First-principles data

According to ωB97X-D3(BJ), the reactant complex of the gas-phase ligand exchange Sb(N(CH3)2)3 + AlH3 → SbH(N(CH3)2)2 + AlH2(N(CH3)2) (singlet state) has a Al-N distance (bond that the reaction forms) of 2.00 Å and a Al-N Mayer bond order (bond that the reaction forms) of 0.54.
According to B3LYP-D4/C-PCM, the first transition state in the aqueous cleavage of the Al-N bond of AlCl2(H2O)-NHAl(OH)2(H2O) (a cluster model of AlN) by HF with H3O⁺ (3 further explicit waters, etchant at 1 mol/L, its parts already together, a path on which the metal first binds the new group; at this point: Al-F forms) has a Al-N distance (bond to the leaving group) of 1.894 Å, a magnitude of the imaginary frequency of 139 cm-1, a Al-F distance (forming bond) of 2.595 Å and an angle between the forming bond and the bond to the leaving group of 77 degrees.
At the ωB97X-D3(BJ) level, the product complex of the gas-phase ligand exchange Sn(N(CH3)2)4 + AlCl3 → Sn(N(CH3)2)3Cl + Al(N(CH3)2)Cl2 (singlet state) shows a Al-N distance (bond that the reaction forms) of 1.89 Å and a Al-N Mayer bond order (bond that the reaction forms) of 0.80.
At the B3LYP-D4/C-PCM level, the second transition state in the aqueous cleavage of the Al-N bond of AlF2(H2O)-NHAl(OH)2(H2O) (a cluster model of AlN) by HF (3 further explicit waters, etchant at 1 mol/L, a path on which the metal first binds the new group; at this point: Al-N breaks and H transfer) shows a Al-N distance (bond to the leaving group) of 3.065 Å and a magnitude of the imaginary frequency of 90 cm-1.